| Crystal | Case | Method | Remark | Result |
|---|---|---|---|---|
| scission of surface-bound Mo(CH2CHCHCH2)2(CH2CHCCH2) into surface-bound Mo(CH2CHCHCH2)2 and CH2CHCCH2 on Mo(110) | - | harmonic transition-state theory on r2SCAN+rVV10//rev-vdW-DF2 | the same calculation in rev-vdW-DF2 missed its lab check on barriers; only an estimate, as no saddle converged; further bonds break past the saddle | log10 of the forward rate coefficient in s⁻¹ at 200 °C 8.3; log10 of the forward rate coefficient in s⁻¹ at 300 °C 9.0; log10 of the forward rate coefficient in s⁻¹ at 400 °C 9.5; log10 kb (s⁻¹ per site, unit coverages) at 300 °C 1.4 |
| reaction Zn(C2H5)* + H* → Zn* + C2H6* on Ru(0001) precovered with 11.8 O per nm² | 1.02 nm² cell | harmonic transition-state theory on r2SCAN+rVV10//rev-vdW-DF2 | the same calculation in rev-vdW-DF2 missed its lab check on clean surfaces' barriers; the barrier may be too low, as DFT didn't follow the whole path; DFT didn't follow the whole path | log₁₀(k1/s⁻¹), forward step, per site with θ = 1 for each adsorbed reactant, T = 200 °C -2.5; log₁₀(k1/s⁻¹), forward step, per site with θ = 1 for each adsorbed reactant, T = 300 °C 0.2; log₁₀(k1/s⁻¹), forward step, per site with θ = 1 for each adsorbed reactant, T = 400 °C 2.0; log10 kb (s⁻¹ per site, unit coverages) at 300 °C 3.4 |
| the reaction CCCCC* → CCCC* + C* on Rh(111) | - | harmonic transition-state theory on optB88-vdW//rev-vdW-DF2 | the same calculation in rev-vdW-DF2 missed its lab check on barriers | log10 of the forward rate coefficient in s⁻¹ at 200 °C 0.4; log10 of the forward rate coefficient in s⁻¹ at 300 °C 2.6; log10 of the forward rate coefficient in s⁻¹ at 400 °C 4.1; log10 kb (s⁻¹ per site, unit coverages) at 300 °C 1.2 |
| Ni(tmeda)Cl2* + AlCl2* → Ni(tmeda)Cl* + AlCl3* on the Al/Ni-terminated NiAl(110) surface | tmeda: tetramethylethylenediamine | harmonic transition-state theory on RPBE//rev-vdW-DF2 | the saddle is only one stage's, and another may be higher; a lower minimum lies just before the saddle; DFT didn't follow the whole path | log₁₀(k1/s⁻¹), forward step, per site with θ = 1 for each adsorbed reactant, T = 200 °C 8.9; log₁₀(k1/s⁻¹), forward step, per site with θ = 1 for each adsorbed reactant, T = 300 °C 9.5; log₁₀(k1/s⁻¹), forward step, per site with θ = 1 for each adsorbed reactant, T = 400 °C 9.9 |
| the reaction cyclo[C(CH2CH3)(O)CHCHCHCH]* → (EtCp)* + O* on Ir(211) | - | harmonic transition-state theory on optB88-vdW//rev-vdW-DF2 | the same calculation in rev-vdW-DF2 missed its lab check on barriers | log10 of the forward rate coefficient in s⁻¹ at 200 °C 1.6; log10 of the forward rate coefficient in s⁻¹ at 300 °C 3.6; log10 of the forward rate coefficient in s⁻¹ at 400 °C 5.0; log10 kb (s⁻¹ per site, unit coverages) at 300 °C -5.4 |
| adsorbed MoF2 + adsorbed H → adsorbed MoF + adsorbed HF on Si-terminated tetragonal MoSi2(112) | - | harmonic transition-state theory on RPBE//rev-vdW-DF2 | the surface itself rearranges | log₁₀(k1/s⁻¹), forward step, per site with θ = 1 for each adsorbed reactant, T = 200 °C 10.1; log₁₀(k1/s⁻¹), forward step, per site with θ = 1 for each adsorbed reactant, T = 300 °C 10.7; log₁₀(k1/s⁻¹), forward step, per site with θ = 1 for each adsorbed reactant, T = 400 °C 11.1; log10 kb (s⁻¹ per site, unit coverages) at 300 °C 4.7 |